DFT results

Ti2In2O7 (C2/m, No. 12) was studied in r2SCAN (remark: without LO-TO splitting), where its highest zone-center phonon frequency equals 881 cm-1. Within r²SCAN+rVV10, TeSe2 (C2/m, No. 12) (remark: has imaginary modes; without LO-TO splitting) is found to have a highest zone-center phonon frequency of 254 cm-1.